Computed values

Task: estimate the r²SCAN result for InGa2NSb2 (No. 8).
Answer: density of states within about 0.4 eV of the Fermi level 0.068 states/eV per atom